First-principles data

When TiNbB₄ (P6/mmm) is calculated with r2SCAN, the ρ_calc is 5.75 g/cc, the formation energy with respect to competing phases is -4 meV per atom, the cohesion energy is 6.93 eV/atom and the electronic DOS g(E_F) is 0.23 per eV per atom.

We ran r2SCAN on the Na₃In₂Hf₄N₈F (011̄3) surface (P3m1) (remark: may be polar) and found that its surface energy per unit area is 1.8 J m-2.